{"compound": "cubic Sn4GaS8", "space_group": "F-43m, No. 216", "method": "PBEsol", "average DOS within approximately ±0.4 eV of the Fermi level [states/eV per atom]": 0.452, "shear modulus (VRH average) [GPa]": 12.01, "modulus of elasticity (Hill average) [GPa]": 33.20, "C11 [GPa]": 56.81, "C12 [GPa]": 42.36, "C44 [GPa]": 16.88}
{"compound": "TiAu2Al", "space_group": "P4/mmm", "method": "PBEsol", "average DOS within approximately ±0.2 eV of the Fermi level [states/eV per atom]": 0.625, "average electron speed at the Fermi level [10⁵ m/s]": 4.887, "spin polarization ratio near the Fermi energy [%]": 0.58, "largest atomic spin magnetic moment [Bohr magnetons]": 0.753}